HI adsorbed on Mo(110) precovered with 2.3 (Cp) per nm², 1.75 nm² cell by RPBE//rev-vdW-DF2 (remark: the same calculation in rev-vdW-DF2 missed its lab check on clean surfaces; an adsorbed state may be short-lived; the clean surface's cell may differ in width) → weakening of adsorption relative to the clean surface (positive if weaker) 0.32 eV
CHOH adsorbed on the Ru(10-15) surface with 1.8 preadsorbed acetylacetonate ligands per nm², 1.69 nm² cell, acac: acetylacetonate by r2SCAN+rVV10//rev-vdW-DF2 (remark: the same calculation in rev-vdW-DF2 missed its lab check on clean surfaces; the clean surface's cell may differ in width) → weakening of adsorption relative to the clean surface (positive if weaker) -0.09 eV
CH3O adsorbed on the Ir(211) surface with 1.6 preadsorbed acetylacetonate ligands per nm², 1.82 nm² cell, acac: acetylacetonate by rev-vdW-DF2 (remark: this method missed its lab check on clean surfaces; the layer has a lower arrangement that the search missed; the search may have missed a lower arrangement of the layer; the clean surface's cell may differ in width) → weakening of adsorption relative to the clean surface (positive if weaker) 0.08 eV
Al(C2H5)3 on Al/Ni-terminated NiAl(110) + 3.0 Me-amd/nm² precoverage, 1.64 nm² cell, Me-amd: N,N'-dimethylacetamidinate by RPBE//rev-vdW-DF2 (remark: the same calculation in rev-vdW-DF2 missed its lab check on clean surfaces; the clean surface's cell may differ in width; it binds differently on the clean surface) → weakening of adsorption relative to the clean surface (positive if weaker) 0.19 eV
Si3H8 on Si-terminated Mo3Si(110) with 14.8 F atoms per nm² preadsorbed, surface cell area 1.35 nm² by RPBE//rev-vdW-DF2 (remark: the same calculation in rev-vdW-DF2 missed its lab check on clean surfaces; the surface itself rearranges; the layer rearranges into a lower form than its reference; it may split as it lands; may include a further rebuilding of the surface; it binds differently on the clean surface) → weakening of adsorption relative to the clean surface (positive if weaker) 1.23 eV
adsorbed SiH2I2 on the Ni/Si-terminated (111) surface of NiSi at a cyclopentadienyl precoverage of 1.9 nm⁻², surface cell area 1.54 nm² by optB88-vdW//rev-vdW-DF2 (remark: the same calculation in rev-vdW-DF2 missed its lab check on clean surfaces; an adsorbed state may be short-lived; the clean surface's cell may differ in width; it binds differently on the clean surface) → weakening of adsorption relative to the clean surface (positive if weaker) -0.03 eV
SiH3CH3/Si-covered δ-Ni2Si(100) (b < a < c, Ni-terminated, 13.4 Si/nm²), surface cell area 1.05 nm² by rev-vdW-DF2 (remark: this method missed its lab check on clean surfaces; it may split as it lands; it binds differently on the clean surface) → weakening of adsorption relative to the clean surface (positive if weaker) 1.41 eV
Si2H6 on tetragonal MoSi2(112), Si-terminated, precovered with (CH3)3CN (2.4 nm⁻²), surface cell area 1.65 nm² by rev-vdW-DF2 (remark: this method missed its lab check on clean surfaces; the clean surface's cell may differ in width) → weakening of adsorption relative to the clean surface (positive if weaker) 0.05 eV
SiH2I2 adsorbed on Ru/Si-terminated CsCl-type RuSi(110) precovered with 14.4 Si per nm², 0.97 nm² cell by r2SCAN+rVV10//rev-vdW-DF2 (remark: the same calculation in rev-vdW-DF2 missed its lab check on clean surfaces; it may split as it lands; it binds differently on the clean surface) → weakening of adsorption relative to the clean surface (positive if weaker) 1.54 eV
AlH(CH3)* on Al-terminated RuAl(100) at a preadsorbed Cp coverage of 3.1 nm⁻², surface cell area 1.61 nm² by rev-vdW-DF2 (remark: this method missed its lab check on clean surfaces; the clean surface's cell may differ in width) → weakening of adsorption relative to the clean surface (positive if weaker) 0.04 eV
H2O2 on Rh(111) in the presence of preadsorbed EtCp (1.9 ligands/nm²), surface cell area 1.57 nm² by rev-vdW-DF2 (remark: this method missed its lab check on clean surfaces; an adsorbed state may be short-lived; the clean surface's cell may differ in width) → weakening of adsorption relative to the clean surface (positive if weaker) -0.03 eV
SiH3CH3 adsorbed on Si-terminated IrSi(011) (axes b < a < c) precovered with 4.4 PF3 per nm², surface cell area 1.57 nm² by rev-vdW-DF2 (remark: this method missed its lab check on clean surfaces; it may split as it lands) → weakening of adsorption relative to the clean surface (positive if weaker) 0.12 eV
SiH4 adsorbed on the I-precovered Si-terminated C54-TiSi2(111) surface (6.6 I/nm²), surface cell area 1.36 nm² by RPBE//rev-vdW-DF2 (remark: the same calculation in rev-vdW-DF2 missed its lab check on clean surfaces; the surface itself rearranges; an adsorbed state may be short-lived; a pose with a barely broken bond is lower) → weakening of adsorption relative to the clean surface (positive if weaker) 0.02 eV
Pt(CH3)3Cp adsorbed on Si-terminated PtSi(011) (axes b < a < c) precovered with 3.8 N(CH3)2 per nm², 1.58 nm² cell by optB88-vdW//rev-vdW-DF2 (remark: the same calculation in rev-vdW-DF2 missed its lab check on clean surfaces; it binds differently on the clean surface) → weakening of adsorption relative to the clean surface (positive if weaker) 0.19 eV
AlH3(N(CH3)3) adsorbed on Al/Co-terminated CoAl(110) precovered with 3.3 PF3 per nm², 0.91 nm² cell by RPBE//rev-vdW-DF2 (remark: the same calculation in rev-vdW-DF2 missed its lab check on clean surfaces; it may split as it lands) → weakening of adsorption relative to the clean surface (positive if weaker) 0.49 eV
Si2H6 adsorbed on Co/Si-terminated CoSi(100) precovered with 1.3 iPr-amd per nm², 1.56 nm² cell, iPr-amd: N,N'-diisopropylacetamidinate by RPBE//rev-vdW-DF2 (remark: the same calculation in rev-vdW-DF2 missed its lab check on clean surfaces; it may split as it lands; an adsorbed state may be short-lived; the clean surface's cell may differ in width) → weakening of adsorption relative to the clean surface (positive if weaker) 0.62 eV